- Co4Sn5 (#164): r2SCAN formation enthalpy 0.07 eV atom⁻¹